DFT results

DFT (r2SCAN) run on platinous sulfide (PtS) (P42/m), -1.5% strain applied along the [110] axis finished: theoretical E_gap = 0.42 eV [experimental value: unstrained PtS (tetragonal, B17, P42/mmc): optical gap 0.8 eV (polycrystal)]
hybrid DFT (HSE06) run on BaRu2Sn2 (I4/mmm) finished: V/N = 24.0 Å^3/atom
DFT (r2SCAN) run on SnPb3O4 (I4mm) finished: V/N = 20.3 Å^3/atom
PET-OMAD-S (machine-learned potential) run on SbAsN6 (R3), +1.5% strain applied along the [11-20] axis finished: V/N = 11.8 Å^3/atom
PET-OMAD-S (machine-learned potential) run on ordered In0.5Ga0.5P0.75As0.25 (Cmm2) finished: mean κ_lat (T = 300 K) = 24.94 W m-1 K-1, mean κ_lat of the monoisotopic crystal at T = 300 K = 25.19 W m-1 K-1
DFT (r2SCAN) run on Ta2NbSb (P42/mmc) finished: V/N = 18.3 Å^3/atom
hybrid DFT (HSE06) run on BaIrBr6 (R-3m) finished: average DOS within approximately ±0.2 eV of the Fermi level = 0.723 states/eV per atom
DFT (r2SCAN) run on ZnGa2SiN4 (I-42m) finished: ρ_calc = 5.562 g/cm^3, mean nearest-neighbour distance = 1.835 angstrom, lattice constant a = 4.473 angstrom, cell length c = 8.623 angstrom, Ga-site bond length averaged over the 4 nearest neighbours = 1.944 angstrom